{"compound": "Ag2ZnAsS4", "space_group": "I-4", "method": "r²SCAN", "electronic density of states near the Fermi level (within about 0.4 eV) [states/eV per atom]": 0.302}
{"compound": "Y8SiAs4S3", "space_group": "R-3m", "system": "Sb atom occupying an As lattice site (Sb_As) (site 1 of 2), site fraction 1/8", "method": "PBEsol", "electronic density of states near the Fermi level (within about 0.4 eV) [states/eV per atom]": 0.246}
{"compound": "CaPdGe2 (calcium palladium germanide)", "space_group": "Cmcm", "method": "PBEsol", "electronic density of states near the Fermi level (within about 0.4 eV) [states/eV per atom]": 0.334}
{"compound": "SbAgSe2", "space_group": "R-3m", "method": "r2SCAN+D3(BJ)", "electronic density of states near the Fermi level (within about 0.4 eV) [states/eV per atom]": 0.117}